Calculated properties

Within DD-PBE0 on HSE06 geometries, Al on Zr's site next to C on O's site in monoclinic ZrO2 in P21/c (charge +2, spin 1/2, on the O site with 3 Zr at a mean 2.09 Å, about C1 symmetry, nucleus: Zr with 7 O at 2.03 to 2.36 Å, 3.41 Å from the atom with the most spin) is found to have a quadrupole coupling eQVzz/h of ⁹¹Zr of -37.3 MHz and a net spin on the atom (in its Voronoi cell) of 0.011 electrons.
One H atom captured by the B monovacancy in hexagonal NbB<sub>2</sub> in #191 (H at a site neighboring 1 B) was studied in DFT (r2SCAN) (remark: the real crystal is probably full of vacancies, unlike this ideal one; rough, from a coarse k-mesh), where its relaxation volume equals -0.6 Å³.
An In atom (bonded to 6 O; 3.57 Å from the defect) at an O vacancy holding one H (charge -1; as H on metal; the missing O was bonded to 1 In and 2 Zn; nearest metals Zn at 1.7 Å, In at 1.9 Å, Zn at 2.0 Å, Zn at 3.1 Å and Zn at 3.4 Å) in amorphous ternary oxide containing indium and zinc in a mole ratio of 1 to 1 was studied in HSE06 on r²SCAN geometries (remark: such values missed their lab check, which had only other elements; a learned potential made the glass; it may ionize in a larger cell; metals trap two of the electrons, and in HSE06 such forms are almost never as stable as charge +1), where its quadrupole coupling C_Q of ¹¹⁵In equals 66 MHz.
the gas-phase reaction Ga(CH<sub>3</sub>)<sub>2</sub>Cl + HCl → Ga(CH<sub>3</sub>)Cl<sub>2</sub> + CH<sub>4</sub> was studied in PW6B95-D3(BJ)//ωB97X-D3(BJ), where its reaction enthalpy at 298 K equals -129.1 kJ/mol.
Within r²SCAN molecular dynamics, a recoiling Te atom in Sb2Te3 (tetradymite structure, bonded to 6 Sb, 140-atom cell at 0 K, at r2SCAN+rVV10's lattice, kicked along [0.66 -1 0.34 -0.02], 48° from pointing at a bonded neighbour, on a line that passes 0.9 Å from the Te atom 4.2 Å ahead) (remark: not checked against measurements) is found to have an energy stored in the relaxed damage (after a recoil of 15.7 eV) of 3.51 eV and an energy stored in the relaxed damage (after a recoil of 17.2 eV) of 3.51 eV.
An ordered monolayer of the alcohol C10H5F17O (R-OH → RO* + H*, R = 1H,1H,2H,2H-perfluorodecyl, H* on a surface anion) on clean AlN(10-10) surface was studied in BEEF-vdW on rev-vdW-DF2 geometries (remark: this kind of calculation missed its lab check), where its packing density with the lowest energy per molecule (out of 2.16, 2.59 and 3.24) equals 3.24 molecules/nm².
Within DD-PBE0, oxygen vacancy in amorphous In–Hf–Zn–O (In:Hf:Zn = 3:1:2) (remark: a learned potential made the glass; not checked against measurements) is found to have a standard deviation over sites of the lowest single-hop barrier (charge +2, the vacancy moves) of 0.29 eV.
the reaction Ni(CH2CHCH2)(Cp)* → Ni(cyclo[CCHCHCHCH])(CH2CHCH2)* + H* on Al/Ni-terminated NiAl(110) precovered with 5.3 CH3 per nm² (0.94 nm² cell) was studied in rev-vdW-DF2 (remark: this method missed its lab check on clean surfaces' barriers), where its activation barrier from the adsorbed reactant equals 0.98 eV, its energy of the transition state relative to the gas-phase reactant equals 0.31 eV and its energy of the transition state less that on the clean surface, both relative to the gas equals 0.13 eV.
Within RPBE, Zr diffusion in Ru (bulk) (remark: the same calculation in r2SCAN missed its lab check) is found to have a migration barrier of the pair of substitutional Zr and a vacancy on Ru sites of 2.16 eV.
The point defect Ta<sub>i</sub> in sapphire (Al<sub>2</sub>O<sub>3</sub>) (charge 0, spin 1/2, about C1 symmetry, nucleus: Al with 5 O at 1.79 to 2.05 Å, 2.31 Å from the atom with the most spin) was studied in r²SCAN on HSE06 geometries (remark: the isotropic part lacks core polarization), where its isotropic ²⁷Al hyperfine coupling a equals -34.8 MHz and its axial ²⁷Al hyperfine coupling b (A∥ = a + 2b) equals 0.65 MHz.
non-polar orthorhombic HfO<sub>2</sub> (space group Pbcn) doped with 6.25 cat.% La and charge-balanced by oxygen vacancies on 1.56% of oxygen sites (epitaxially strained to the (001) plane of the polar phase at -3% biaxial strain, in its own lowest-energy orientation, single Hf<sub>30</sub>La<sub>2</sub>O<sub>63</sub> SQS) was studied in r²SCAN+rVV10, where its effective coordination number of La equals 5.9, its mean bond length of La equals 2.369 Å, its effective coordination number of Hf equals 5.7, its mean bond length of Hf equals 2.067 Å, its effective coordination number of O equals 2.8 and its mean bond length of O equals 2.072 Å.
Within TASK, Sb on Si's site near the interface of pseudomorphic Si0.75Ge0.25 on Si(001) (2.1 Å into the Si0.75Ge0.25 from interface 1, at a site bonded to 4 Si) (remark: one site in one model; shallow levels aren't counted) is found to have a stable charge across the gap of Si0.75Ge0.25 of 1 e.
BH<sub>3</sub>* on hfac-precovered Rh(211) (1.7 hfac/nm²) (1.78 nm² cell, hfac: hexafluoroacetylacetonate) was studied in RPBE//rev-vdW-DF2 (remark: the same calculation in rev-vdW-DF2 missed its lab check on clean surfaces; the layer has a lower arrangement that the search missed; the search may have missed a lower arrangement of the layer), where its adsorption energy (negative if bound) equals -2.05 eV.
Within ωB97M-V//ωB97X-D3(BJ), the gas-phase oxidative addition Rh(acac) + HF → RhH(acac)F (acac: acetylacetonate) (remark: this method missed its lab check on activation energies; a ground state's spin is unsure) is found to have an activation enthalpy at 298 K (from separated reactants, triplet path) of 62.0 kJ/mol.
A Hf atom (bonded to 6 O at 1.95 to 2.40 Å and 1 F at 2.43 Å; bonded to the added F; 2.2 Å into the amorphous HfO2 from the interface) at a Ge dangling bond (backed by three Ge) with added F (charge 0; at the interface) in a stack of HfO<sub>2</sub> film on the Ge(001) substrate was studied in PBEsol ΔSCF on HSE06 geometries (remark: atoms' shifts narrowly missed their lab check; one small model of the interface; the frozen core made Hf's shifts 21% too large in test molecules), where its core-level Hf 4f binding-energy shift (relative to the mean line inside the amorphous HfO2 without the defect) equals 0.58 eV, its initial-state part of the Hf 4f shift (relative to the mean line inside the amorphous HfO2 without the defect) equals 0.70 eV and its final-state (screening) part of the Hf 4f shift (relative to the mean line inside the amorphous HfO2 without the defect) equals -0.12 eV.
Within DFT (r2SCAN), interstitial Fe in wurtzite GaN in P63mc (net spin 5 μB at charge +3 and 4 μB at charge +2) (remark: one charge would lose its carrier to a band; such values missed their lab check) is found to have a relaxation energy (charge +3, from the geometry of charge +2) of 0.54 eV, a Huang Rhys factor (charge +3, from the geometry of charge +2) of 17, an effective phonon energy (charge +3, along the +3/+2 configuration coordinate) of 25 meV, a relaxation energy (charge +2, from the geometry of charge +3) of 0.51 eV, a Huang Rhys factor (charge +2, from the geometry of charge +3) of 16 and an effective phonon energy (charge +2, along the +3/+2 configuration coordinate) of 25 meV.
Within LAK on r²SCAN geometries, a Zn atom (bonded to 4 O; to 5 O without the defect; 3.78 Å from the defect) at interstitial H (charge -1; as H on metal; nearest metals Ga at 1.5 Å, Zn at 2.1 Å, Ga at 2.7 Å, Zn at 2.9 Å and Ga at 3.1 Å) in amorphous Ga-Zn oxide (Ga:Zn = 1:1) (remark: such values missed their lab check; a learned potential made the glass; usually not the lowest form at this charge) is found to have a quadrupole coupling C_Q of ⁶⁷Zn of 41.9 MHz.
The removal of one surface atom as H2O(g) on wurtzite ZnO(10-10) slab with 11.9 hydrogen atoms adsorbed per square nanometer of its initially bare face (1.34 nm² slab cell) was studied in RPBE//r²SCAN+rVV10 (remark: not checked against measurements; a rebuilt layer, which a real surface needn't reach; an upper bound), where its removal energy (at the easiest site found, with any ligands taken from the surface) equals 1.25 eV.
An O atom (bonded to 2 Hf at 2.06 to 2.11 Å and 1 Zr at 2.07 Å; 2.4 Å from the defect's centre; 3.6 Å into the orthorhombic Hf0.5Zr0.5O2 from the electrode's outer plane that the polarization points away from) at F on O's site (1.4 Å outside the electrode's outer plane that the polarization points away from) in a stack of orthorhombic Hf<sub>0.5</sub>Zr<sub>0.5</sub>O<sub>2</sub> capacitor with TiN(111) electrodes was studied in r²SCAN ΔSCF (remark: atoms' shifts narrowly missed their lab check; one small model of the interface; atoms move off their sites; the stack's own moments are left out), where its core-level O 1s binding-energy shift (relative to the same atom without the defect) equals -0.10 eV.
Within binary-encounter-Bethe (BEB) theory on G0W0 levels//ωB97X-D3(BJ), gaseous GeMe3(CH2Ph) (name: (benzyl)trimethylgermane) (remark: not checked against measurements) is found to have a total electron-impact ionization cross section at 10 eV of 0.508 Å², a total electron-impact ionization cross section at 12 eV of 1.83 Å², a total electron-impact ionization cross section at 15 eV of 5.16 Å², a total electron-impact ionization cross section at 20 eV of 12.2 Å², a total electron-impact ionization cross section at 30 eV of 22.1 Å² and a total electron-impact ionization cross section at 50 eV of 29.6 Å².
Within PBEsol on HSE06 geometries, the point defect P<sub>O</sub> in bixbyite In<sub>2</sub>O<sub>3</sub> (charge +2, spin 1/2, about C1 symmetry, nucleus: In with 5 O at 2.09 to 2.22 Å and 1 P at 2.64 Å, 2.64 Å from the atom with the most spin) (remark: this charge is never the stable one) is found to have a quadrupole coupling eQVzz/h of ¹¹⁵In of 126 MHz and a net spin on the atom (in its Voronoi cell) of 0.026 electrons.
Within r²SCAN-D4//ωB97X-D3(BJ), the gas-phase dissociative ionization e⁻ + Ti(NMe2)3(SMe) → Ti(NMe2)2(SMe) + NMe2⁺ (rearranged) + 2 e⁻ (remark: not checked against measurements) is found to have a thermochemical threshold energy at 0 K of 9.37 eV.
The ligand transfer Cl* + Hhfac → hfac* + HCl, which hands hfac to a top Hf atom (originally bonded to 4 O and 3 Cl) on chlorinated monoclinic HfO<sub>2</sub>(-111) surface at a Cl coverage of 9.2 nm⁻² (1.31 nm² slab cell) was studied in ωB97M-V//r²SCAN+rVV10 (remark: not checked against measurements; a far lower form of the product probably exists; includes the strain of a crowded layer), where its reaction energy (from the separated reactants to the separated products) equals 0.31 eV, its reaction energy (from the separated reactants to the adsorbed products, before desorption) equals 0.09 eV and its desorption energy of the gaseous product equals 0.22 eV.
Within DFT (r2SCAN), Cu substituting for Si at the (111) twin boundary in MnP-type NiSi (one solute atom per 1.14 nm²) (remark: not checked against measurements; the cut leaves faces that lie above the crystal's plain ones) is found to have a Rice-Wang change in the work of separation per solute atom (negative if embrittling) (solute left where the cleavage finds it) of -0.14 eV, a change in the work of separation per area (solute left where the cleavage finds it) of -0.02 J/m² and a free-surface segregation energy from a substitutional site in bulk NiSi (negative if bound) (solute left where the cleavage finds it) of -0.06 eV.
SiH<sub>3</sub>CH<sub>3</sub>* dissociating into SiH<sub>2</sub>CH<sub>3</sub>* and H* on Ru/Si-terminated RuSi (CsCl type) (110) precovered with 2.1 trimethylenemethane per square nanometre (0.97 nm² cell, tmm: trimethylenemethane) was studied in r²SCAN+rVV10//rev-vdW-DF2 (remark: the same calculation in rev-vdW-DF2 missed its lab check on clean surfaces' barriers; it may split as it lands), where its activation barrier from the adsorbed reactant equals 0.53 eV.
Within hybrid DFT (HSE06), the point defect Au<sub>Ga</sub> in cubic GaP (charge -1, spin 1/2, about Cs symmetry, nucleus: P with 4 Ga at 2.36 to 2.38 Å, 7.69 Å from the atom with the most spin, mean of 2 alike) (remark: the isotropic part lacks core polarization) is found to have an isotropic ³¹P hyperfine coupling a of 29.4 MHz and an axial ³¹P hyperfine coupling b (A∥ = a + 2b) of 9.09 MHz.
Dissolved Ta in HfC in Fm-3m (rich limits set by the pure elements or spontaneous vacancies, ignoring other compounds) was studied in optB86b-vdW on r²SCAN geometries (remark: the same calculation in r2SCAN missed its lab check), where its equilibrium activation energy of diffusion by Hf vacancies, from its most stable site (Hf-rich) equals 14.50 eV and its equilibrium activation energy of diffusion by Hf vacancies, from its most stable site (C-rich) equals 13.08 eV.
Within RPBE on r²SCAN geometries, Ag on Ti's site in amorphous Ru50Ti50 (mean over sites) (remark: the same calculation in r2SCAN missed its lab check; a learned potential made the glass; only 1 site gave a value; sites were chosen for an easy hop of the host's atom) is found to have an activation energy of the vacancy hop relative to Ti's own (barrier difference less binding) of -0.48 eV.
Within DFT (r2SCAN), V on Si's site at the C core of the basal 90° Shockley partial in SiC in P63mc (4H polytype, Burgers vector 1/3⟨1-100⟩, line along ⟨11-20⟩, glide plane (0001), core structure: glide set, with the single-period reconstruction, one defect per 12.3 Å of line) is found to have a distance from V to its nearest atom (at the core, charge 0) of 1.88 Å, a Löwdin charge of V (at the core, charge 0) of 1.08 e, a Hirshfeld moment of V (at the core, charge 0) of 0.92 μB, a distance of its best site from the core's centre (charge 0) of 1.5 Å and an excess Voronoi volume of its best site in the clean core (charge 0) of 2.7 %.
Within harmonic transition-state theory on optB88-vdW//rev-vdW-DF2, the bond scission of adsorbed CHCHCHCHCHCH that gives CHCHCHCHCHC* and H* on platinum (111) (remark: the same calculation in rev-vdW-DF2 missed its lab check on barriers) is found to have a log10 of the forward rate constant in s⁻¹ (200 °C) of 5.8, a log10 of the forward rate constant in s⁻¹ (300 °C) of 7.1, a log10 of the forward rate constant in s⁻¹ (400 °C) of 8.0 and a log10 of the backward rate constant in s⁻¹ (300 °C, per site at unit coverages) of 5.7.
Within LAK + Landauer transport, zinc at a Σ3 (112)[1-10] symmetrical tilt grain boundary in face-centered cubic iridium (Ir-site substitution, solute areal density 5.52 nm⁻²) (remark: the same calculation in r2SCAN missed its lab check on pure metals' clean boundaries; may not be converged) is found to have a specific resistance added to the clean boundary's of 0.467 fΩ m², a specific resistance of 1.07 fΩ m², a mean electron reflection probability of 67.8 % and a Landauer conductance per area of 0.6336 ×10¹⁵ S/m².
the elementary step Al(C<sub>2</sub>H<sub>5</sub>)I<sub>2</sub>* → Al(C<sub>2</sub>H<sub>5</sub>)I* + I* on the Al/Cu-terminated η2-CuAl(001) surface, with cell axes ordered b < c < a was studied in rev-vdW-DF2 (remark: this method puts whole depositions too far uphill), where its reaction energy (each species adsorbed separately) equals 0.09 eV.